Crystal & Space group & Theory & Computed bandgap energy [eV] \\
\hline
Zr6Au3C4 & R-3m, rhombohedral & r²SCAN & 0.0 \\